DFT results

Crystal  Space group  System  Functional  Remark  Result
(001) Tb$_2$CoGa$_8$ surface  P4/mmm, no. 123  outermost layer 2 Ga, subsurface TbGa  r²SCAN  -  work function 4.6 eV
WSb$_2$O$_6$  P$\bar{1}$, no. 2  Sb$_{\mathrm{i}}$ center, at the chemical potential limit most favorable to the defect  r²SCAN with HSE06 band edges  further charges may be stable  E$_{form}$ (E$_F$ at midgap) -0.03 eV
Al2SbAs  P-4m2  Al migration by the interstitial mechanism, charge: 3, path: the easiest  r²SCAN+rVV10 on a learned potential's paths  -  migration barrier 0.62 eV
AlAs  -  H migration by the interstitial mechanism, zinc-blende, charge -1  RPA+ on HSE06's orbitals  -  barrier to long-range migration in 3D 1.31 eV
(110) ordered CdTe$_{0.25}$Se$_{0.75}$ surface  P$\bar{4}$3m, no. 215  outermost layer Cd$_2$TeSe, subsurface Cd$_2$Se$_2$, from the bulk band edges  r²SCAN+rVV10  -  ionisation energy 5.9 eV
(001) Ruddlesden-Popper Rb$_2$CdCl$_4$ surface  -  outermost layer Cl, subsurface Rb  r²SCAN+rVV10  -  surface energy 0.2 J/m2
Cs3Bi2Br9  P-3m1  O on Br's site, site 3e at 0.5 0 0, in the growth that favours it most  r²SCAN+rVV10 with HSE06 band edges  -  formation energy (charge -1, Fermi level at VBM) 2.95 eV
Ni$_2$Ta$_9$S$_6$  P$\bar{6}$2m, no. 189  -  r²SCAN  -  formation enthalpy -0.8 eV atom⁻¹